Computed values

[DFT (PBE)] ordered Sr0.5Ca0.5WS3 [P4/mmm] (remark: doubtful): DOS within ~0.2 eV of EF = 0.311 states/eV per atom
[DFT (PBEsol)] AlLa3O6 [P3m1]: electron effective mass m* = 0.65 m₀
[HSE06@PBE] ordered GaTe0.25Se0.5S0.25, sheet: calculated VBM–CBM gap = 2.2 eV
[revTPSS] OsPbPAs [P3m1] (remark: doubtful: it includes the strain energy of another functional's geometry): heat of formation = 0.3 eV/atom
[r2SCAN+rVV10] InAu [P4/mmm], relaxed from Cmmm (remark: doubtful): DOS within ~0.2 eV of EF = 0.250 states/eV per atom, mean Fermi velocity ⟨vF⟩ = 13.04 10⁵ m/s
[DFT (PBEsol)] rubidium fluorosulfite [P2_1/m], under biaxial strain of +2% in the (001) plane: strain-induced change in total energy = 1.240 meV atom⁻¹, average in-plane stress (tensile positive) = 0.776 GPa
[DFT (PBE)] ZrHgNSb [P3m1]: heat of formation = 0.2 eV/atom
[r2SCAN meta-GGA] ordered Ta0.5Nb0.5Ru3 [P4/mmm], +0.75% strain applied along the [100] axis: calculated VBM–CBM gap = 0.0 eV